DFT results

According to r2SCAN+rVV10, Au2SnTe (P21/m) has a permittivity at 633 nm (ε1) of -2.6 and a permittivity at 633 nm (ε2) of 25.
At the r²SCAN level, BaMg2Al2 (I4/mmm) shows a permittivity at 633 nm (ε1) of -5.3 and a permittivity at 633 nm (ε2) of 18.